DFT results

Sr$_6$In$_2$O (Fm$\bar{3}$m) / MACE-MPA-0 (machine-learned potential) / compression modulus: 25 GPa
ZrRuCoGa (F$\bar{4}$3m) / DFT-r2SCAN / V/N: 14.5 Å^3/atom
ordered MoTe$_{1.25}$S$_{0.75}$ (Cm) / DFT-r2SCAN (remark: doubtful: it includes the strain energy of another functional's geometry) / heat of formation: -0.53 eV atom⁻¹
HfSn2TiS8 (C2/m), +2.4% biaxial strain in the (001) plane / PET-MAD-S 1.6 (machine-learned potential) / strain energy E$_s$: 8.486 meV/atom / mean biaxial stress (tension positive): 2.397 GPa